Simulation summary

crystal & case & method & remark & minimum pseudocubic lattice parameter [Å] & median of the three pseudocubic lattice parameters [Å] & pseudocubic long-axis length [Å] \\
\hline
(Si, Ce) co-doped monoclinic HfO$_{2}$ (P21/c) with 3.12% Si and 3.12% Ce on the cation sites & cell and ions relaxed to zero stress, single Hf$_{30}$SiCeO$_{64}$ SQS cell & r2SCAN+rVV10 & not checked against measurements & 5.102 & 5.148 & 5.317 \\
monoclinic P21/c Hf$_{0.5}$Zr$_{0.5}$O$_{2}$ doped with 12.5% Ti on the cation sites & coherent with the (111) plane of the polar phase at -2% biaxial strain, in its own most stable orientation, one SQS supercell (Hf$_{14}$Zr$_{14}$Ti$_{4}$O$_{64}$) & r2SCAN+rVV10 & not checked against measurements; the monoclinic phase is strongly distorted & 5.014 & 5.118 & 5.330 \\
antipolar orthorhombic (Pbca) Hf0.5Zr0.5O2 with Mg on 3.12% of the cation sites, compensating vacancies on 1.56% of the O sites and uncompensated vacancies on 1.56% of the O sites & stress-free, one quasi-random Zr16Hf15MgO62 cell & DFT (LDA) & not checked against measurements & 4.971 & 5.023 & 5.169 \\
antipolar orthorhombic (Pbca) ZrO2 with Pr on 6.25% of the cation sites and compensating vacancies on 1.56% of the O sites & stress-free, one quasi-random Zr30Pr2O63 cell & DFT-r2SCAN & not checked against measurements & 5.073 & 5.139 & 5.294 \\
antipolar orthorhombic Pbca HfO$_{2}$ with cation fractions of 3.12% barium and 3.12% molybdenum & cell and ions relaxed to zero stress, single Hf$_{30}$BaMoO$_{64}$ SQS cell & DFT-r2SCAN & not checked against measurements & 5.028 & 5.087 & 5.245 \\
Pca2₁ ZrO$_{2}$ with 12.5% Gd on cation sites, compensated by vacancies on 3.12% of O sites & coherent with the (001) plane of the polar phase at +2% biaxial strain, in its own most stable orientation, one SQS supercell (Zr$_{28}$Gd$_{4}$O$_{62}$) & DFT (LDA) & not checked against measurements & 5.002 & 5.166 & 5.333 \\
tetragonal P42/nmc HfO$_{2}$ with Nd substituting 6.25% of the cation sites and charge-compensating vacancies on 1.56% of the O sites & coherent with the (001) plane of the polar phase at 0% biaxial strain, in its own most stable orientation, one SQS supercell (Hf$_{30}$Nd$_{2}$O$_{63}$) & DFT (LDA) & not checked against measurements; the tetragonal cell is distorted, and is tetragonal only on average & 5.000 & 5.053 & 5.206 \\
tetragonal-phase Hf$_{0.5}$Zr$_{0.5}$O$_{2}$ (P42/nmc) with substitutional nitrogen on 3.12% of the anion sublattice and 1.56% of oxygen sites left empty as compensating vacancies & coherent with the (001) plane of the polar phase at -2% biaxial strain, in its own most stable orientation, one SQS supercell (Hf$_{16}$Zr$_{16}$O$_{61}$N$_{2}$) & DFT-PBEsol & not checked against measurements & 4.935 & 5.131 & 5.134 \\
polar orthorhombic (Pca21) ZrO2 & clamped to the polar phase's (101) plane at 0% biaxial strain, in its own lowest orientation & DFT-PBEsol & not checked against measurements & 5.051 & 5.070 & 5.256 \\
antipolar orthorhombic (Pbca) HfO2 with Sn on 6.25% of the cation sites & clamped to the polar phase's (111) plane at +2% biaxial strain, in its own lowest orientation, one quasi-random Hf30Sn2O64 cell & DFT (LDA) & not checked against measurements & 5.005 & 5.040 & 5.221 \\
Pca2₁ ZrO$_{2}$ with 12.5% Ti on the cation sites & coherent with the (111) plane of the polar phase at +2% biaxial strain, in its own most stable orientation, one SQS supercell (Zr$_{28}$Ti$_{4}$O$_{64}$) & r2SCAN+rVV10 & not checked against measurements; the best-oriented polar phase is strongly distorted & 5.049 & 5.083 & 5.336 \\
vacancy-compensated Ba-doped Hf$_{0.5}$Zr$_{0.5}$O$_{2}$ in the antipolar Pbca structure, 3.12% Ba on cation sites, 1.56% V_O on O sites & coherent with the (001) plane of the polar phase at 0% biaxial strain, in its own most stable orientation, one SQS supercell (Zr$_{16}$Hf$_{15}$BaO$_{63}$) & DFT-PBEsol & not checked against measurements & 5.037 & 5.081 & 5.262 \\
vacancy-compensated Cr-doped Hf$_{0.5}$Zr$_{0.5}$O$_{2}$ in the antipolar Pbca structure, 18.8% Cr on cation sites, 4.69% V_O on O sites & cell and ions relaxed to zero stress, single Hf$_{13}$Zr$_{13}$Cr$_{6}$O$_{61}$ SQS cell & DFT-PBEsol & not checked against measurements & 4.974 & 5.035 & 5.169 \\
tetragonal P42/nmc Hf$_{0.25}$Zr$_{0.75}$O$_{2}$ with Ti substituting 6.25% of the cations & cell and ions relaxed to zero stress, single Zr$_{23}$Hf$_{7}$Ti$_{2}$O$_{64}$ SQS cell & DFT-HSE06 & not checked against measurements & 5.063 & 5.065 & 5.213 \\
antipolar orthorhombic (Pbca) Hf0.75Zr0.25O2 with Sc on 12.5% of the cation sites and compensating vacancies on 3.12% of the O sites & stress-free, one quasi-random Hf21Zr7Sc4O62 cell & DFT-r2SCAN & not checked against measurements & 5.027 & 5.099 & 5.207 \\
ZrO$_{2}$:Ca (6.25 cat%) in the monoclinic P21/c phase with compensating V_O on 3.12% of sites & coherent with the (001) plane of the polar phase at +2% biaxial strain, in its own most stable orientation, one SQS supercell (Zr$_{30}$Ca$_{2}$O$_{62}$) & r2SCAN+rVV10 & not checked against measurements & 5.172 & 5.193 & 5.325 \\
vacancy-compensated Gd-doped HfO$_{2}$ in the antipolar Pbca structure, 12.5% Gd on cation sites, 3.12% V_O on O sites & coherent with the (111) plane of the polar phase at 0% biaxial strain, in its own most stable orientation, one SQS supercell (Hf$_{28}$Gd$_{4}$O$_{62}$) & DFT-r2SCAN & not checked against measurements & 5.067 & 5.139 & 5.247 \\
tetragonal P42/nmc Hf$_{0.75}$Zr$_{0.25}$O$_{2}$ with Gd substituting 6.25% of the cation sites and charge-compensating vacancies on 1.56% of the O sites & cell and ions relaxed to zero stress, single Hf$_{23}$Zr$_{7}$Gd$_{2}$O$_{63}$ SQS cell & DFT-r2SCAN & not checked against measurements & 5.091 & 5.104 & 5.194 \\
antipolar orthorhombic Pbca HfO$_{2}$ with cation fractions of 6.25% aluminum and 6.25% niobium & coherent with the (001) plane of the polar phase at 0% biaxial strain, in its own most stable orientation, one SQS supercell (Hf$_{28}$Al$_{2}$Nb$_{2}$O$_{64}$) & DFT-PBEsol & not checked against measurements & 4.980 & 5.002 & 5.230 \\